When a sheet of Janus SnSSe (4-layer) is calculated with PBE+D3(BJ), the cleavage energy is 0.4 J/m².

We ran LDA on a sheet of Ga₂TeSe (space group R3m) (2-layer) and found that its cleavage energy is 0.2 J/m².

When a sheet of Sb₂SeTe₂ (space group R3m) (2-layer) is calculated with LDA, the cleavage energy is 0.4 J/m².

We ran LDA on a sheet of α-SnO (space group P4/nmm) (1 layer) and found that its cleavage energy is 0.5 J/m².

When a sheet of InGaSSe (space group R3m) (1L nanosheet) is calculated with PET-OMAD-S+D3(BJ) (machine-learned potential), the cleavage energy is 0.5 J/m².

We ran rev-vdW-DF2 on a sheet of SnGeSeTe (space group P2₁/m) (1L nanosheet) (remark: doubtful) and found that its cleavage energy is 0.5 J/m².

We ran PBE+D3(BJ) on a sheet of PtTe (space group R-3m) (1L nanosheet) and found that its cleavage energy is 1.0 J/m².

When a sheet of HfTe₂ (hafnium ditelluride) (space group P-3m1) (1L nanosheet) is calculated with rev-vdW-DF2, the cleavage energy is 0.4 J/m².

When a sheet of GeSSe (space group P3m1) (2-layer) is calculated with PET-OMat-S+D3(BJ) (machine-learned potential), the cleavage energy is 0.4 J/m².

When a sheet of Tl₂O (thallium(I) oxide) (space group R-3m) (4-layer) is calculated with PBE+D3(BJ), the cleavage energy is 0.4 J/m².

We ran r2SCAN+D3(BJ) on a sheet of CdI2-type magnesium iodide (4-layer) and found that its cleavage energy is 0.2 J/m².

When a sheet of W₂S₃Se (space group Cm) (3-layer) is calculated with PET-OMAD-S+D3(BJ) (machine-learned potential), the cleavage energy is 1.0 J/m².

When a sheet of CrGaS₂Br₂ (space group Pmm2) (1L nanosheet) is calculated with LDA, the cleavage energy is 0.2 J/m².

We ran PBE+D3(BJ) on a sheet of 1T-tantalum disulfide (space group P-3m1) (2-layer) and found that its cleavage energy is 0.6 J/m².

We ran PBE+D3(BJ) on a sheet of TiS₂ (titanium disulfide) (space group P6₃/mmc) (2-layer) and found that its cleavage energy is 0.5 J/m².

When a sheet of Ge₄SSe₃ (space group Pmc2₁) (1L nanosheet) is calculated with rev-vdW-DF2, the cleavage energy is 0.5 J/m².